DFT results

## MoPt4 (I4/mmm)
EAM (force field) results
incompressibility: 233 GPa

## MgMnCo2 (R-3m), in the unit cell of MgMnRh2
hybrid DFT (HSE06) results
computed bandgap energy: 0.00 eV

## Sr2IrPt3In4 (P-4m2), under 6 GPa
DFT (r2SCAN) results
mass density: 10.84 g/cm³
⟨dNN⟩: 2.776 Å
volume change: -5.887 %

## Cd3WN4 (I-42m)
hybrid DFT (HSE06) results
computed lowest direct bandgap: 2.958 eV